First-principles data

## GeSnSSe3 [Cm]
r²SCAN+rVV10 results
computed band gap: 0.4 eV

## LiGaO2 [R-3m]
TASK results
mean electron mass: 0.41 electron masses

## Cu3SbTe4 [Pmm2], ordered Aem2 structure
PET-OMat-S (machine-learned potential) results
volume: 29 Å³ per atom

## MoCoGaC [P-6m2]
hybrid DFT (HSE06) results
bulk modulus: 215 GPa

## La4As2SbBi [P2/m], +1.2% uniaxial deformation along [100]
DFT (r2SCAN) results
volume: 33 Å³ per atom

## Sb7AlN4P4 [P3m1]
DFT (r2SCAN) results
energy of formation: 0.3 eV per atom

## Cu2HgZrS2Te2 [C2]
PET-OMat-S (machine-learned potential) results
volume: 26 Å³ per atom

## LaTaO4 [I41/a], pressurized to 5 GPa
DFT (r2SCAN) results
computed band gap: 5.1 eV